Calculations on [Hf(C9H6NO)(OH)3(H2O)] (solvent: water) (octahedral, singlet, ligand bound by 1 phenolic O and 1 ring N; ligand, in any protonation state: 8-hydroxyquinolinate) with ωB97M-V/SMD//B3LYP-D4 with 12 explicit outer waters yield a total intrinsic atomic orbital charge on the outer waters of -0.11 e.

Calculations on [BaF(OH)(H2O)4] (solvent: water) (roughly pentagonal pyramidal, singlet) with ωB97M-V/SMD//B3LYP-D4 with 12 explicit outer waters yield a total intrinsic atomic orbital charge on the outer waters of -0.03 e.